Ag4Au(110) slab (space group I4/mmm, No. 139), film 4.1 angstroms in thickness by DFT (r2SCAN) -> density of electronic states g(E) within roughly 0.2 eV on either side of the Fermi level 0.338 states/eV per atom